crystal  symmetry  case  method  atomic volume [Å3/atom]
Cs4MgAs2Cl12  #166  -  SevenNet-0 (machine-learned potential)  31.9
RhNiAl2  #123  -  PBEsol  12.6
BaZrGe2  #31  -2% uniaxial strain along [010]  LDA  22.9
Fe3CoNi3  #8  -  PBEsol  10.7